Simulation summary

We ran r2SCAN+U on RuMnY₂O₇ [Imma, No. 74] and found that its largest atomic moment is 2.91 μB, its magnetisation is 0.09 T, its size of the spin polarisation at Fermi level is 100 % and its lead of parallel spins over the best other order is -66 meV per magnetic atom.

We ran r2SCAN on CuNiF6 [R-3] and found that its largest atomic moment is 1.04 μB, its magnetisation is 0.13 T and its size of the spin polarisation at Fermi level is 100 %.

When TiK₃Cl₂F₄ [I4̄m2, No. 119] is calculated with r2SCAN+U, the largest atomic moment is 0.70 μB, the magnetisation is 0.00 T and the lead of parallel spins over the best other order is -24 meV per magnetic atom.

When Fe₃Mn₂Li₃O₈ [P1, No. 1] is calculated with r2SCAN, the largest atomic moment is 3.83 μB, the magnetisation is 0.32 T and the lead of parallel spins over the best other order is -353.2 meV per magnetic atom.

We ran r2SCAN on NaNi3O6 [P-31m] (remark: the magnetic order is undecided) and found that its largest atomic moment is 0.46 μB, its magnetisation is 0.10 T, its size of the spin polarisation at Fermi level is 100 % and its lead of parallel spins over the best other order is 0.0 meV per magnetic atom.

We ran r2SCAN on AlPtEu [Pnma, No. 62] and found that its largest atomic moment is 6.72 μB, its magnetisation is 1.31 T, its size of the spin polarisation at Fermi level is 32 % and its lead of parallel spins over the best other order is 6 meV per magnetic atom.

When MoCr₃O₈ [C2/m, No. 12] is calculated with r2SCAN+U, the largest atomic moment is 2.26 μB, the magnetisation is 0.77 T, the size of the spin polarisation at Fermi level is 100 % and the lead of parallel spins over the best other order is 12.6 meV per magnetic atom.

When Pb₂MnLu₆ [P6̄2m, No. 189] is calculated with r2SCAN, the largest atomic moment is 3.64 μB, the magnetisation is 0.01 T, the size of the spin polarisation at Fermi level is 73 % and the lead of parallel spins over the best other order is 48.1 meV per magnetic atom.